Calculations on Sr substituting for Ba (site 2 of 2) in Ba3Cu4P4 (P-3m1) (1 in 9) with r2SCAN+SOC (remark: doubtful: it includes the strain energy of another functional's geometry) yield a substitution energy of -0.13 eV.

Calculations on Pb substituting for Mg (PbMg) in ZnAu3Sc2Mg2 (P-4m2) (1 out of 8) with SevenNet-l3i5 (machine-learned potential) yield a substitution energy of 0.90 eV.